rhombohedral ZrCo3B2 in #166, vanadium substituting for Zr (site 1 of 2), substitution level 1/6
functional: r²SCAN
substitution energy E_sub: 0.88 eV

tetragonal AuAg15In4 in #123, Si substituting for In (SiIn) (site 2 of 2), substitution level 1/8
functional: r²SCAN
density of states N(E) averaged over approximately E_F ± 0.4 eV: 0.290 states/eV per atom